Formula & Space group & Theory & ΔH_mix relative to In3GaS6 (R3) and In3GaSe6 (R3) [meV atom⁻¹] \\
\hline
In3GaSe5S & P1 & DFT-LDA & 3.305 \\